Relaxed structures from a DFT study of the recoil ejection of HfBr from the surface of initially bare monoclinic HfO2(-111), then modified (O replaced by 2 Br: 0.8 per nm²)

They can include metastable forms, forms that only their symmetry keeps from distorting, and reference structures, such as a clean host or a free molecule. Many lattices were held, and may come from another functional. Learned potentials proposed many of the starting structures, and made any amorphous part.

A slab (2 Br, 36 Hf and 71 O atoms), relaxed in PBEsol with the first 36 atoms held:
109
Lattice="11.8704 0 0 -4.9449 11.0328 0 0 0 23.8" pbc="T T F"
O 7.925 3.174 2
O 2.319 6.852 2
O -3.286 10.529 2
O 10.59 0.415 2.448
O 4.985 4.093 2.448
O -0.62 7.771 2.448
O 4.385 0.5 2.553
O -1.22 4.177 2.553
O 5.045 7.855 2.553
O 8.164 0.628 2.949
Hf 9.442 2.306 2.904
O 2.559 4.306 2.949
Hf 3.837 5.984 2.904
O -3.046 7.983 2.949
Hf -1.768 9.662 2.904
O 1.771 1.988 3.136
O 8.036 5.665 3.136
O 2.431 9.343 3.136
Hf 3.791 2.556 3.16
Hf -1.815 6.234 3.16
Hf 4.451 9.911 3.16
Hf 6.25 0.095 3.445
Hf 0.579 0.316 3.425
Hf 0.645 3.773 3.445
Hf 6.844 3.994 3.425
Hf 6.91 7.45 3.445
Hf 1.239 7.671 3.425
O 5.826 2.099 3.943
O 0.221 5.776 3.943
O 6.486 9.454 3.943
O -0.571 2.208 4.154
O 5.695 5.886 4.154
O 0.089 9.564 4.154
O 8.513 3.061 4.492
O 2.908 6.738 4.492
O -2.697 10.416 4.492
O 3.734 2.872 5.121
O -1.872 6.582 5.123
O 4.395 10.249 5.114
O 6.628 0.175 5.493
O 1.03 3.863 5.483
O 7.298 7.531 5.488
O 0.219 0.263 5.718
O 6.499 3.945 5.717
O 0.891 7.635 5.723
Hf 5.486 2.021 6.012
Hf -0.129 5.709 6.007
Hf 6.158 9.371 6.02
O 4.221 0.425 6.239
O -1.393 4.112 6.164
O 4.879 7.778 6.166
Hf -0.276 2.248 6.258
Hf 5.985 5.92 6.254
Hf 0.356 9.616 6.307
Hf 2.941 7.196 6.45
Hf 8.543 3.55 6.486
O 4.037 5.352 6.545
Hf -2.699 10.882 6.489
O 9.656 1.677 6.577
O -1.563 9.039 6.569
Hf 8.386 0.101 6.704
Hf 2.761 3.757 6.72
Hf -2.847 7.458 6.752
O 1.764 1.838 7.013
O 8.035 5.523 7.03
O 2.42 9.185 7.03
O 7.229 1.924 7.245
O 1.623 5.61 7.242
O -3.979 9.281 7.254
O 4.532 2.923 7.591
O -1.089 6.574 7.602
O 5.115 10.192 7.583
O -0.226 2.812 8.232
O 6.014 6.396 8.251
O 0.442 10.046 8.383
O 8.813 3.567 8.588
O 3.237 7.265 8.556
O -2.368 10.935 8.599
O 2.429 3.697 8.783
O -3.203 7.368 8.826
O 3.081 11.019 8.79
Hf 2.196 9.042 9.153
O 0.141 0.154 9.253
Hf 1.373 1.789 9.315
Hf 7.597 1.991 9.287
Hf 7.7 5.459 9.303
Hf 2.021 5.68 9.282
Hf -3.58 9.38 9.404
Hf 4.489 3.253 9.542
Hf 5.133 10.599 9.531
O 6.504 3.773 9.626
Hf -1.102 6.897 9.552
O 0.945 7.486 9.613
O 5.678 1.43 9.757
Hf -1.194 3.495 9.812
O 0.134 5.154 9.813
Hf 5.121 7.156 9.838
O 6.366 8.864 9.82
Hf -0.711 10.897 9.837
O -1.532 8.87 9.937
O 9.478 1.596 10.132
O 3.895 5.303 10.142
O 3.289 1.763 10.191
O 3.945 9.014 10.235
O -2.313 5.355 10.252
O 0.277 2.571 10.725
O 6.616 6.279 10.729
Br 1.135 9.977 11.573
Br -3.021 10.571 11.77

A slab (2 Br, 36 Hf and 71 O atoms), relaxed in RPBE with the first 36 atoms held:
109
Lattice="11.8704 0 0 -4.9449 11.0328 0 0 0 23.8" pbc="T T F"
O 7.925 3.174 2
O 2.319 6.852 2
O -3.286 10.529 2
O 10.59 0.415 2.448
O 4.985 4.093 2.448
O -0.62 7.771 2.448
O 4.385 0.5 2.553
O -1.22 4.177 2.553
O 5.045 7.855 2.553
O 8.164 0.628 2.949
Hf 9.442 2.306 2.904
O 2.559 4.306 2.949
Hf 3.837 5.984 2.904
O -3.046 7.983 2.949
Hf -1.768 9.662 2.904
O 1.771 1.988 3.136
O 8.036 5.665 3.136
O 2.431 9.343 3.136
Hf 3.791 2.556 3.16
Hf -1.815 6.234 3.16
Hf 4.451 9.911 3.16
Hf 6.25 0.095 3.445
Hf 0.579 0.316 3.425
Hf 0.645 3.773 3.445
Hf 6.844 3.994 3.425
Hf 6.91 7.45 3.445
Hf 1.239 7.671 3.425
O 5.826 2.099 3.943
O 0.221 5.776 3.943
O 6.486 9.454 3.943
O -0.571 2.208 4.154
O 5.695 5.886 4.154
O 0.089 9.564 4.154
O 8.513 3.061 4.492
O 2.908 6.738 4.492
O -2.697 10.416 4.492
O 3.724 2.863 5.165
O -1.88 6.582 5.168
O 4.381 10.242 5.156
O 6.633 0.176 5.535
O 1.039 3.865 5.528
O 7.302 7.536 5.534
O 0.217 0.261 5.774
O 6.494 3.941 5.775
O 0.892 7.63 5.775
Hf 5.483 2.026 6.07
Hf -0.138 5.719 6.062
Hf 6.159 9.379 6.078
O -1.395 4.107 6.244
O 4.218 0.418 6.335
Hf -0.273 2.255 6.334
Hf 5.987 5.926 6.331
O 4.875 7.772 6.254
Hf 0.363 9.618 6.374
Hf 8.533 3.533 6.545
Hf 2.933 7.172 6.504
O 9.652 1.668 6.624
O 4.031 5.336 6.586
O -1.56 9.025 6.622
Hf -2.706 10.855 6.559
Hf 8.389 0.078 6.788
Hf 2.764 3.73 6.809
Hf -2.854 7.441 6.851
O 1.761 1.819 7.108
O 8.028 5.52 7.114
O 2.409 9.174 7.13
O 7.217 1.907 7.35
O 1.608 5.592 7.351
O -3.99 9.272 7.36
O 4.553 2.912 7.715
O -1.075 6.568 7.722
O 5.134 10.19 7.695
O -0.256 2.769 8.373
O 5.977 6.324 8.401
O 0.426 10.013 8.522
O 8.806 3.563 8.697
O 3.232 7.251 8.661
O -2.368 10.915 8.759
O 2.437 3.675 8.914
O 3.087 11.005 8.922
O -3.204 7.361 8.969
Hf 2.189 9.02 9.299
Hf 7.598 1.984 9.438
Hf 2.011 5.667 9.435
O 0.133 0.148 9.469
Hf 1.368 1.786 9.491
Hf 7.685 5.448 9.485
Hf -3.588 9.375 9.625
Hf 4.48 3.219 9.71
Hf -1.115 6.881 9.715
Hf 5.118 10.572 9.691
O 0.945 7.48 9.824
O 5.675 1.401 9.906
O 6.501 3.755 9.865
Hf -1.208 3.469 9.993
O 0.123 5.138 9.98
Hf 5.101 7.122 10.022
O 6.338 8.836 9.962
Hf -0.693 10.86 10.019
O -1.538 8.853 10.184
O 9.444 1.595 10.361
O 3.276 1.739 10.431
O 3.85 5.295 10.376
O 3.913 8.991 10.443
O -2.331 5.338 10.469
O 0.29 2.577 10.926
O 6.622 6.284 10.936
Br 1.118 10.003 11.858
Br -3.19 10.408 12.112
